| formula | symmetry | method | remark | energy of mixing from LiMoO2 and LiCrO2 in the R-3m structure [meV/atom] |
|---|---|---|---|---|
| Li3Cr2MoO6 | C2/m | DFT (PBEsol) | doubtful: the cell and its end members may not have kept one structure | 35.92 |